DFT results

crystal & system & functional & remark & result \\
\hline
clean tungsten (110) surface & inhibitor layer of ethanol (bound by EtOH → C2H5O* + ½ H2), 1.48 nm² surface unit cell & r2SCAN+rVV10 & this method missed its lab check on layers' densities and losses & reaction energy per added molecule (from 0 to 0.7 per nm²) -1.84 eV; reaction energy per added molecule (from 0.7 to 1.3 per nm²) -1.70 eV; reaction energy per added molecule (from 1.3 to 2.7 per nm²) -1.72 eV; reaction energy per added molecule (from 2.7 to 3.4 per nm²) -1.74 eV; reaction energy per added molecule (from 3.4 to 4.7 per nm²) -1.51 eV; reaction energy per added molecule (from 4.7 to 5.4 per nm²) -1.05 eV \\
clean copper (111) surface & inhibitor layer of thiophene (bound by thiophene → C4H3S* + ½ H2), 1.48 nm² surface unit cell & r2SCAN+rVV10 & this method missed its lab check on layers' densities and losses; the full layer is unfavourable at 200 °C and 100 Pa & reaction energy per added molecule (from 4 to 4.7 per nm²) 0.09 eV; reaction energy per added molecule (from 4.7 to 5.4 per nm²) 1.25 eV \\